DFT results

With PBE+D3, we obtain for cadmium incorporated on the indium sublattice (Cd_{In}) (site 2 of 2) in In₂GaAlO₆ (R3) (site fraction 1/8) (remark: doubtful) a total spin moment per cell of 1 μB.